1. YAuOS [Cmme]: RS-DDH calculated band gap 1.19 eV
2. M'-lutetium tantalate: HSEsol calculated band gap 5.58 eV
3. MnFe<sub>2</sub>Co [#166]: HSE06 calculated band gap 0.00 eV
4. Na<sub>2</sub>AgCl<sub>3</sub> [#71], biaxial ε<sub>∥</sub> = -1%, (001) plane: r2SCAN+rVV10 calculated band gap 3.01 eV